lone Cl atom on free-standing monolayer h-BN with one B vacancy whose 3 bordering atoms are exchanged for O, at the landing position
functional: rev-vdW-DF2 on r2SCAN+rVV10 geometries
net spin magnetisation: 1 μ_B